First-principles data

W at the Σ5 (310)[001] symmetric tilt grain boundary in fcc Ir, one solute atom per 0.94 nm² by RPBE (remark: only its sign in r2SCAN was checked against measurements) => effect of solute on work of separation, per solute atom, Rice-Wang (positive = cohesion-enhancing, negative = embrittling), ground-state solute site on either fracture surface 0.01 eV
atomic F adsorbed on Si-terminated RhSi(011) (MnP structure type, axes b < a < c), surface cell area 1.58 nm² by optB88-vdW//rev-vdW-DF2 (remark: not checked against measurements; the surface itself rearranges; at best metastable in rev-vdW-DF2; lies above a mixture of thinner and denser layers in rev-vdW-DF2; may be far too high, as forms that rebuild the surface were set aside) => average formation energy per adsorbed species at 13.9 per square nanometre, relative to F2 in the gas phase -3.58 eV, average formation energy per adsorbed species at 15.2 per square nanometre, relative to F2 in the gas phase -3.50 eV
gas-phase dissociative electron attachment e⁻ + Zr(NMe2)4 → Zr(NMe2)3⁻ + NMe2 by r2SCAN-D4//ωB97X-D3(BJ) (remark: not checked against measurements) => minimum energy thermochemically required for the reaction at 0 K 3.45 eV
baddeleyite-type HfO2, substitutional carbon impurity at the oxygen site complexed with a substitutional tin impurity at the hafnium site, charge +4, at a 3-fold site of O, C1 symmetry, local vibrational mode: the highest of 3, mainly a stretch of O-C by HSE06 at r2SCAN's lattice (remark: its lab check passed, but had no case like this) => harmonic frequency ω 1567 cm⁻¹